First-principles data

Si at infinite dilution in orthorhombic HfMoN2 (Pnma, no. 62) was studied in DFT-r2SCAN (remark: it replaces Mo), where its heat of solution ΔH_sol at the solubility limit equals 3.22 eV and its solute misfit volume equals 0.1 Å³ per solute atom.

Y at infinite dilution in B2 MnNi (Pm-3m, no. 221) was studied in DFT-r2SCAN (remark: it replaces Mn), where its heat of solution ΔH_sol at the solubility limit equals 1.37 eV and its solute misfit volume equals 12.8 Å³ per solute atom.

A dilute Cr solute in TiRe (Pm-3m) was studied in DFT-r2SCAN (remark: it replaces Re), where its heat of solution ΔH_sol at the solubility limit equals 0.14 eV, its solute misfit volume equals 1.0 Å³ per solute atom and its impurity magnetic moment equals 2.8 μB.

Within DFT-r2SCAN, S at infinite dilution in orthorhombic MnB (manganese monoboride) (Cmcm, no. 63) (remark: it replaces B) is found to have a heat of solution ΔH_sol at the solubility limit of 3.82 eV and a solute misfit volume of 8.1 Å³ per solute atom.

Within DFT-r2SCAN, Cu at infinite dilution in tetragonal perovskite SRO (I4/mcm, no. 140) (remark: it replaces Ru) is found to have a heat of solution ΔH_sol at the solubility limit of -0.32 eV, a solute misfit volume of 1.6 Å³ per solute atom and an impurity magnetic moment of 0.4 μB.

Within DFT-r2SCAN, Sb at infinite dilution in orthorhombic Mn2CoGe (Imm2, no. 44) (remark: it replaces Ge) is found to have a heat of solution ΔH_sol at the solubility limit of 0.95 eV and a solute misfit volume of 8.7 Å³ per solute atom.

Cr at infinite dilution in hexagonal Mg5Pd2 (P63/mmc, no. 194) was studied in DFT-r2SCAN (remark: it replaces Pd), where its heat of solution ΔH_sol at the solubility limit equals 0.87 eV, its solute misfit volume equals 8.3 Å³ per solute atom and its impurity magnetic moment equals 3.8 μB.

A dilute Ta atom occupying a Ru lattice site (Ta_Ru) in tetragonal RuO2 (ruthenium(IV) oxide) (P42/mnm, no. 136) was studied in DFT-r2SCAN, where its heat of solution ΔH_sol at the solubility limit equals 0.26 eV and its solute misfit volume equals 4.7 Å³ per solute atom.

A dilute B solute on Si's site in Rh4Si5 (P21/m) was studied in DFT-r2SCAN, where its heat of solution ΔH_sol at the solubility limit equals 0.85 eV and its solute misfit volume equals -6.9 Å³ per solute atom.

Within DFT-r2SCAN, a dilute Si solute in FeAl6 (Cmcm) (remark: it replaces Al) is found to have a heat of solution ΔH_sol at the solubility limit of 0.59 eV and a solute misfit volume of -3.5 Å³ per solute atom.

Within r²SCAN+rVV10, P at infinite dilution in tetragonal LaScSb (I4/mmm, no. 139) (remark: it replaces Sb) is found to have a heat of solution ΔH_sol at the solubility limit of 0.46 eV and a solute misfit volume of -14.2 Å³ per solute atom.

Within DFT-r2SCAN, V at infinite dilution in L10 NiCu (remark: it replaces Cu) is found to have a heat of solution ΔH_sol at the solubility limit of -0.34 eV, a solute misfit volume of 0.7 Å³ per solute atom and an impurity magnetic moment of -0.3 μB.

Within DFT-r2SCAN, a dilute Hf solute in Zr5SiSb3 (P63/mcm) (remark: it replaces Zr) is found to have a heat of solution ΔH_sol at the solubility limit of 0.05 eV and a solute misfit volume of -1.3 Å³ per solute atom.

Within DFT-r2SCAN, P at infinite dilution in B2 FeCo (remark: it replaces Fe) is found to have a heat of solution ΔH_sol at the solubility limit of 0.59 eV and a solute misfit volume of -1.8 Å³ per solute atom.

Within r²SCAN+rVV10, Si at infinite dilution in monoclinic MoTe2 (molybdenum ditelluride) (P21/m, no. 11) (remark: it replaces Te) is found to have a heat of solution ΔH_sol at the solubility limit of 1.23 eV and a solute misfit volume of 0.1 Å³ per solute atom.

Within r²SCAN+rVV10, Nb at infinite dilution in tetragonal EuOI (europium oxyiodide) (P4/nmm, no. 129) (remark: it replaces Eu) is found to have a heat of solution ΔH_sol at the solubility limit of -0.77 eV and a solute misfit volume of 0.1 Å³ per solute atom.

Sb at infinite dilution in hexagonal Ru2B3 (P63/mmc, no. 194) was studied in DFT-r2SCAN (remark: it replaces B), where its heat of solution ΔH_sol at the solubility limit equals 5.64 eV and its solute misfit volume equals 18.9 Å³ per solute atom.

Al at infinite dilution in monoclinic Pd7Se2 (P21/c, no. 14) was studied in DFT-r2SCAN (remark: it replaces Se), where its heat of solution ΔH_sol at the solubility limit equals 0.39 eV and its solute misfit volume equals -3.7 Å³ per solute atom.

A dilute F atom occupying a B lattice site (F_B) in tetragonal Co2B (dicobalt boride) (I4/mcm, no. 140) was studied in DFT-r2SCAN, where its heat of solution ΔH_sol at the solubility limit equals 5.47 eV, its solute misfit volume equals 6.5 Å³ per solute atom and its impurity magnetic moment equals 0.1 μB.

Within DFT-r2SCAN, a dilute As solute in B20 FeGe (P213) (remark: it replaces Ge) is found to have a heat of solution ΔH_sol at the solubility limit of 0.28 eV and a solute misfit volume of 1.1 Å³ per solute atom.

A dilute O atom occupying a C lattice site (O_C) in trigonal HfAl4C4 (P-3m1, no. 164) was studied in DFT-r2SCAN, where its heat of solution ΔH_sol at the solubility limit equals -0.62 eV and its solute misfit volume equals -4.3 Å³ per solute atom.

Pt at infinite dilution in rock-salt manganese mononitride was studied in DFT-r2SCAN (remark: it replaces Mn), where its heat of solution ΔH_sol at the solubility limit equals 4.42 eV, its solute misfit volume equals 6.5 Å³ per solute atom and its impurity magnetic moment equals 0.2 μB.

Cu at infinite dilution in η-AuSn4 (Ccce, no. 68) was studied in DFT-r2SCAN (remark: it replaces Au), where its heat of solution ΔH_sol at the solubility limit equals 0.28 eV and its solute misfit volume equals -6.9 Å³ per solute atom.

Within DFT-r2SCAN, Mn at infinite dilution in orthorhombic HfPdSb (Pnma, no. 62) (remark: it replaces Pd) is found to have a heat of solution ΔH_sol at the solubility limit of 0.11 eV, a solute misfit volume of -1.2 Å³ per solute atom and an impurity magnetic moment of 3.1 μB.

Within DFT-r2SCAN, In at infinite dilution in NiAs-type AuSn (remark: it replaces Sn) is found to have a heat of solution ΔH_sol at the solubility limit of -0.04 eV and a solute misfit volume of -2.0 Å³ per solute atom.

Fe at infinite dilution in C15 LaNi2 was studied in DFT-r2SCAN (remark: it replaces Ni), where its heat of solution ΔH_sol at the solubility limit equals 0.59 eV, its solute misfit volume equals 4.1 Å³ per solute atom and its impurity magnetic moment equals 2.8 μB.

Cu at infinite dilution in tetragonal BaAg2Sn2 (I4/mmm, no. 139) was studied in DFT-r2SCAN (remark: it replaces Ag), where its heat of solution ΔH_sol at the solubility limit equals 0.21 eV and its solute misfit volume equals -8.0 Å³ per solute atom.

Within DFT-r2SCAN, a dilute Zn solute in antiperovskite Sc3InN (Pm-3m) (remark: it replaces In) is found to have a heat of solution ΔH_sol at the solubility limit of -0.13 eV and a solute misfit volume of -4.3 Å³ per solute atom.

Within DFT-r2SCAN, P at infinite dilution in Ti3P-type Nb3Si (P42/n, no. 86) (remark: it replaces Si) is found to have a heat of solution ΔH_sol at the solubility limit of -0.13 eV and a solute misfit volume of -2.3 Å³ per solute atom.

Cu at infinite dilution in boron carbide (B13C2) was studied in DFT-r2SCAN (remark: it replaces C), where its heat of solution ΔH_sol at the solubility limit equals 0.74 eV and its solute misfit volume equals -0.1 Å³ per solute atom.

Ga at infinite dilution in hexagonal Y8CoIn3 (P63mc, no. 186) was studied in DFT-r2SCAN (remark: it replaces In), where its heat of solution ΔH_sol at the solubility limit equals 0.08 eV and its solute misfit volume equals -8.2 Å³ per solute atom.

Within DFT-r2SCAN, a dilute Fe solute in rock-salt TaC (Fm-3m) (remark: it replaces Ta) is found to have a heat of solution ΔH_sol at the solubility limit of 1.32 eV, a solute misfit volume of -1.4 Å³ per solute atom and an impurity magnetic moment of 3.2 μB.